Simulation summary

We ran DFT-r2SCAN on In4Al2B2Sb3As5 (Amm2) and found that its cell volume per atom is 25.0 A^3/atom.